{"formula": "monoclinic PbGe2STe2", "sg": "Cm", "xc": "r2SCAN", "volume [A^3/atom]": 28.0}
{"formula": "orthorhombic Ag2Ti", "sg": "Cmcm", "xc": "PET-OMat-S (machine-learned potential)", "remark": "not the ground state", "total-energy difference E − E_P4/nmm [meV per atom]": 82.21}
{"formula": "tetragonal Zn2AsBr", "sg": "P-4m2", "xc": "PBEsol", "heat of formation [eV atom⁻¹]": -0.40}
{"formula": "tetragonal Ga2InP3", "sg": "I-4m2", "case": "-2.4% biaxial strain in the (001) plane", "xc": "DD-RSH-CAM", "theoretical energy band gap [eV]": 1.94}